First-principles data

When BiScO$_4$ (P2/c) is calculated with r2SCAN, the volume per atom is 12.6 Å³/atom.